DFT results

Q: What does r²SCAN give for a (100)-oriented surface of Ir3MgSc2 in No. 65?
A: The work function φ is 4.26 eV.

Q: What does HSE06 give for K2Cu(C2H3O2N3)2·4H2O in No. 14?
A: The computed smallest direct gap is 4.97 eV.